{"formula": "Ca3CrN3", "sg": "Cmcm", "case": "(001) surface, 12.5 Å film", "xc": "r2SCAN+rVV10", "remark": "doubtful", "ionization energy [eV]": 3.15}
{"formula": "trigonal CdHgMg2Se4", "sg": "P3m1, #156", "xc": "HSE06", "calculated lowest direct band-gap energy E_dir [eV]": 1.377}
{"formula": "copper(II) aluminate spinel", "case": "neutral missing O atom, relative to the pure elements, supercell of 28 atoms", "xc": "r²SCAN", "ΔEf [eV]": 3.58}
{"formula": "IrPd2Zn5", "sg": "I4/mmm", "case": "neutral Pd-on-Ir antisite, 32-atom cell", "xc": "r²SCAN", "electronic DOS in a window of about ±0.4 eV centered on the Fermi energy [states/eV per atom]": 0.273}
{"formula": "tetragonal B2CaCo2N", "sg": "I4/mmm, #139", "xc": "r2SCAN+rVV10", "formation energy from the elements [eV/atom]": -0.63}
{"formula": "(11-20) rhombohedral Cd3Mg2Te5 surface", "sg": "R3m, #160", "case": "9.2 Å thin film", "xc": "PBEsol+D3", "remark": "doubtful: it includes the strain energy of another functional's geometry", "surface energy σ [J/m^2]": 0.44}
{"formula": "rhombohedral Mn3Nb2Pt", "sg": "R-3m, #166", "case": "neutral Mn on the Pt site, relative to the pure elements, supercell of 24 atoms", "xc": "r²SCAN", "remark": "doubtful", "ΔEf [eV]": 0.06}
{"formula": "(11-20) trigonal AlGe2InSr surface", "sg": "P3m1, #156", "case": "6.5 Å thin film", "xc": "r²SCAN", "surface energy σ [J/m^2]": 0.75}
{"formula": "CsCu2Cl2I", "sg": "P21/m", "case": "neutral I interstitial, 24-atom cell", "xc": "N12", "total spin magnetic moment of the cell [Bohr magnetons]": 0.999, "maximum local spin moment [Bohr magnetons]": 0.203}
{"formula": "CaHOAt", "sg": "C2/m", "xc": "PET-MAD-S 1.6 (machine-learned potential)", "remark": "without LO-TO splitting", "highest phonon wavenumber at q = 0 (without LO–TO splitting) [1/cm]": 3657}
{"formula": "Sn3PtS7Te", "sg": "R3m", "xc": "PBEsol", "average volume per atom [A^3/atom]": 23.8}
{"formula": "monoclinic SSeSn", "sg": "C2/c, #15", "case": "sheet, 2 layers thick", "xc": "r2SCAN+D3(BJ)", "remark": "doubtful", "effective mass of electrons [m_e]": 0.35}
{"formula": "(100) tetragonal Ag2BaSn2 surface", "sg": "I4/mmm, #139", "case": "4.8 Å thin film", "xc": "MS-B86bl", "electron work function [eV]": 3.40}
{"formula": "monoclinic O5PdSe2", "sg": "C2/c, #15", "case": "In replacing Se, sublattice concentration 1/8", "xc": "HSE06", "calculated energy separation between the highest filled and lowest empty states [eV]": 1.504, "total spin magnetic moment of the cell [Bohr magnetons]": 1, "maximum local spin moment [Bohr magnetons]": 0.530}
{"formula": "Au14CuGe", "sg": "Amm2", "case": "neutral Ge-on-Au antisite (site 4 of 7), 32-atom cell", "xc": "rev-vdW-DF2", "electronic DOS in a window of about ±0.4 eV centered on the Fermi energy [states/eV per atom]": 0.331}
{"formula": "tetragonal Al4Co2TaTi", "sg": "P4mm, #99", "case": "neutral Co on the Al site (next to 4 Co and 4 Ta), supercell of 32 atoms", "xc": "PBEsol", "electronic DOS in a window of about ±0.4 eV centered on the Fermi energy [states/eV per atom]": 0.758, "spin polarisation in the vicinity of the Fermi level [%]": 0.54, "total spin magnetic moment of the cell [Bohr magnetons]": 1.559, "maximum local spin moment [Bohr magnetons]": 0.781}